Simulation summary

Bi2SeO6(110) in Ccce, 10.7 Å film
functional: r2SCAN
ionization potential (IP): 6.85 eV

CoPd4Ni4 in I4/mmm
functional: r2SCAN
ρ: 10.37 g/cm³
mean nearest-neighbour (NN) spacing: 2.550 Å
unit cell dimension a: 7.914 Å
c-axis length: 3.678 Å
mean interatomic distance between palladium and its 12 nearest neighbouring atoms: 2.640 Å

Ta2Cr3Fe in R-3m
functional: PBEsol
formation enthalpy: -0.13 eV/atom

TiFe4Zn in F-43m, neutral Fe-on-Zn antisite, 24-atom cell, from the pure elements
functional: r2SCAN+rVV10
remark: doubtful
formation energy: -0.41 eV